the reaction Ni(CH2CHCH2)* + H* → Ni* + CH3CHCH2* on Si-terminated NiSi2(111) was studied in harmonic transition-state theory on r²SCAN+rVV10//rev-vdW-DF2 (remark: the same calculation in rev-vdW-DF2 missed its lab check on barriers; the saddle is only one stage's, and another may be higher; DFT didn't follow the whole path), where its log10 of the forward rate constant in s⁻¹ (200 °C, per site at unit coverages) equals -10.7, its log10 of the forward rate constant in s⁻¹ (300 °C, per site at unit coverages) equals -6.5, its log10 of the forward rate constant in s⁻¹ (400 °C, per site at unit coverages) equals -3.5 and its log10 of the backward rate constant in s⁻¹ (300 °C, per site at unit coverages) equals -3.4.
a 5-atom Rh cluster on bare RuAl(110) (lowest heaped or upright form) was studied in DFT (PBEsol), where its shortest Rh-Rh distance within the cluster equals 2.56 Å, its shortest distance to a surface Al atom equals 2.40 Å, its net Bader charge on the cluster equals -1.63 e, its net Hirshfeld spin moment on the cluster equals 0.0 μB and its adhesion energy against the free cluster frozen in this shape (positive if bound) equals 12.79 eV.
Within r²SCAN+rVV10//rev-vdW-DF2, HCOOH on Ru(0001) with 9.8 preadsorbed CO per nm² (surface cell area 1.02 nm²) (remark: the same calculation in rev-vdW-DF2 missed its lab check on clean surfaces) is found to have an adsorption energy (negative if bound) of -1.41 eV and a change in adsorption energy from the clean surface (positive if weaker) of -0.39 eV.
the elementary step CH3NHCH2* → CH3NHCH* + H* on the Si-terminated (011) surface of MnP-type RhSi (axes b < a < c) was studied in harmonic transition-state theory on optB88-vdW//rev-vdW-DF2 (remark: the same calculation in rev-vdW-DF2 missed its lab check on barriers), where its log10 of the forward rate constant in s⁻¹ (200 °C) equals 7.2, its log10 of the forward rate constant in s⁻¹ (300 °C) equals 8.4, its log10 of the forward rate constant in s⁻¹ (400 °C) equals 9.3 and its log10 of the backward rate constant in s⁻¹ (300 °C, per site at unit coverages) equals 9.1.
Within r²SCAN+rVV10, the reaction Cl* + H* → HCl(g) (recombinative desorption) with one atom from each of two neighbouring top atoms that aren't dimerised (SiH-Cl and SiH-H) on Si(001)-2×1:H (otherwise fully H-covered) at −3.0% in-plane strain (2.22 nm² surface cell) (remark: this method missed its lab check on barriers; a lower path may exist) is found to have an activation barrier of 2.03 eV and a reverse barrier (from the adsorbed products) of 1.31 eV.
The reaction AlMe2(OiPr) → AlMe2* + OiPr* (AlMe2(OiPr) = isopropoxodimethylaluminium) on bare Cu(111) slab (0.88 nm² supercell) was studied in r²SCAN+rVV10, where its Al-O distance at the transition state (a bond that the reaction breaks) equals 2.74 Å and its lower bound on the transition state's imaginary frequency equals 92 cm-1.
Within r²SCAN+rVV10, the etch step (*Ge)2(*GeH)GeF + HF(g) → (*Ge)2GeF2 + *GeH2 (HF breaking the Ge-Ge dimer bond) on H/Ge(100)-(2×1) with H-Ge-Ge-H dimers (1.28 nm² surface cell) (remark: this method missed its lab check on barriers) is found to have an activation barrier (from the adsorbed state) of 1.40 eV, a transition-state energy (relative to the separated reactants) of 0.91 eV and a reverse barrier of 1.57 eV.
Within r²SCAN on r²SCAN+rVV10 geometries, a freestanding (10-10)-oriented film of wurtzite ZnO (P63mc, 6 cation layers thick) (εxx = εyy = +2%, clean slab) (remark: not checked against measurements) is found to have a surface energy (mean of both faces, relative to the equally strained crystal) of 1.02 J/m², an energy relative to the bulk wurtzite (P63mc) phase without strain of 193.8 meV per cation, an energy of the equally strained crystal that it was cut from relative to the bulk wurtzite (P63mc) phase without strain of 8.3 meV per cation and a magnitude of the difference between its faces' vacuum levels of 0.01 eV.